Computed values

Within DFT-r2SCAN, CCl7NSc5 [Cm] (middle pair) is found to have a density of states N(E) averaged over approximately EF ± 0.4 eV of 0.213 states/eV per atom and a pair binding energy (negative = bound) of -0.103 eV. Ti8GaC4 [I4/m] was studied in DFT-HSE06, where its density of states N(E) averaged over approximately EF ± 0.4 eV equals 0.393 states/eV per atom. The N_Ge defect in ordered Ge0.125Si0.875 [R-3m] (under +0.8% of biaxial strain in the (0001) plane ({111} on the underlying cubic axes), 1 in 4) was studied in DFT-PBEsol, where its density of states N(E) averaged over approximately EF ± 0.4 eV equals 0.442 states/eV per atom. Within vdW-DF3-opt1, the Sb_Ge defect (site 2 of 3) in Ti3Nb3Ge4 (titanium niobium germanide) [C2] (1 in 12) is found to have a density of states N(E) averaged over approximately EF ± 0.4 eV of 0.489 states/eV per atom. RhAu7 intermetallic [Fm-3m] was studied in SOGGA11, where its density of states N(E) averaged over approximately EF ± 0.4 eV equals 0.602 states/eV per atom. The Si_Mg⁰ defect (8-fold site) in Sr2Mg5Si3 (strontium magnesium silicide) [P4mm] (30-atom cell) was studied in DFT-HSE06, where its density of states N(E) averaged over approximately EF ± 0.4 eV equals 0.192 states/eV per atom. Hf2MnIr2NiAl2 [P-4m2] was studied in vdW-DF3-opt1, where its density of states N(E) averaged over approximately EF ± 0.4 eV equals 0.544 states/eV per atom. Within DFT-HSE06, a vanadium-for-Mo substitution in Nb3MoRu intermetallic [C2/c] (1 in 6) is found to have a density of states N(E) averaged over approximately EF ± 0.4 eV of 0.339 states/eV per atom. Within AM05, the Ti_In⁰ defect in Ti3Au2In intermetallic [P4/mmm] (24-atom cell) is found to have a density of states N(E) averaged over approximately EF ± 0.4 eV of 1.310 states/eV per atom and a max. atomic spin moment ms of 0.001 μB. VMo2TaS8 (vanadium molybdenum tantalum sulfide) [P3m1] was studied in DFT-r2SCAN (remark: doubtful), where its density of states N(E) averaged over approximately EF ± 0.4 eV equals 0.231 states/eV per atom and its spin polarization near EF equals -14.00 %. Within vdW-DF3-opt2, Ge substituting for Al (5-fold site) in LaAl3Si [I4mm] (1 in 15) is found to have a density of states N(E) averaged over approximately EF ± 0.4 eV of 0.453 states/eV per atom. A neutral P-on-Ru antisite in PrRu4P12 [Im-3] (34-atom cell) was studied in DFT-HSE06 (remark: doubtful: the run may have ended in a false, metastable or unconverged electronic or spin state), where its density of states N(E) averaged over approximately EF ± 0.4 eV equals 0.178 states/eV per atom, its spin polarization near EF equals 91.30 %, its total magnetization of the cell equals 5.022 μB and its max. atomic spin moment ms equals 2.369 μB.